First-principles data

Calculations on Sn on Hf's site in monoclinic HfO2 (space group P21/c) (charge -1, spin 1/2, about C1 symmetry, nucleus: Hf with 7 O at 2.06 to 2.23 Å, 4.0 Å from the atom with the most spin, mean of 2 alike) with HSE (remark: this charge is never the stable one; the isotropic part lacks core polarization) yield an isotropic hyperfine coupling constant of ¹⁷⁷Hf of 6.98 MHz and a ¹⁷⁷Hf anisotropic hyperfine parameter b (A∥ = a + 2b) of 0.75 MHz.